{"compound": "MgB2C2", "space_group": "Pnnm", "system": "(100) surface", "method": "the study of adsorption in HSE06+D4 (starting from r²SCAN's structures)", "adsorption energy ΔE_C calculated with HSE06+D4 [eV]": 4.52}